Calculated properties

MACE-MPA-0 (machine-learned potential) gives Pd2RhFe3(100) surface (Cmmm, orthorhombic) (3.8 Å slab) an E_surf of 1.67 J/m².
DFT-r2SCAN gives S substituting for Sb (site 1 of 2) in In5AlP4Sb2 (P3m1) (1 in 6) a substitution energy E_sub of -0.69 eV.
r²SCAN+D3(BJ) predicts that an indium-on-palladium substitution (In_Pd) (site 2 of 3) in Pd4CaSr2Sb3 (C222, orthorhombic) (substitution level 1/12) has a D(E) averaged from about 0.4 eV below to about 0.4 eV above EF of 0.381 states/eV per atom.
rev-vdW-DF2 gives V3Te2Se4 (Cm) a D(E) averaged from about 0.4 eV below to about 0.4 eV above EF of 0.611 states/eV per atom and a mixing enthalpy with respect to C2/m VTe2 and C2/m VSe2 of -3.540 meV/atom.